Simulation summary

- LaYS3 [P21/m], (001) surface, 15.6 Å film: PBEsol calculated minimum direct energy gap 1.030 eV
- Tl3SeF [P21/m], (010) surface, 4.2 Å film: AM05 calculated minimum direct energy gap 2.175 eV
- F1 La1 O3 Se1 [P-1]: HSEsol calculated minimum direct energy gap 5.752 eV, hole effective mass mh* harmonically averaged over directions 2.131 m₀
- (110) chalcopyrite ZnGeN2 surface, 6.4 Å film: HSE06 calculated minimum direct energy gap 2.868 eV [expt.: bulk ZnGeN2 (Pna21): band gap 3.2 eV]